Computed values

Compound; System; Theory; Remark; Initial-state O 1s core-level binding energy shift relative to the O average in the defect-free film [eV]; Initial-state oxygen 1s core-electron binding energy minus that of the same atom without the defect [eV]
amorphous indium gallium zinc oxide with an atomic ratio of In:Ga:Zn = 1:3:2; "O atom (bonded to 2 Ga and 1 Zn; 2.79 Å from the defect) at an O vacancy holding two H (charge +2; as one H on metal and a hydroxyl; the missing O was bonded to 2 Ga and 1 Zn; nearest metals Ga at 1.9 Å, Ga at 2.0 Å, Zn at 2.9 Å, Ga at 3.3 Å and Ga at 3.3 Å)"; r²SCAN; "not checked against measurements; a learned potential made the glass; without the cell's charged background, about 0.2 eV higher per unit of positive charge; with the core hole its sign may differ"; 0.43; 0.37
amorphous In2O3; "O atom (bonded to 3 In; 3.19 Å from the defect) at an O vacancy (charge 0; the missing O was bonded to 4 In; nearest metals In at 1.8 Å, In at 2.0 Å, In at 2.6 Å, In at 3.0 Å and In at 3.7 Å)"; r²SCAN; "not checked against measurements; a learned potential made the glass; it may ionize in a larger cell; with the core hole its sign may differ"; 0.02; -0.11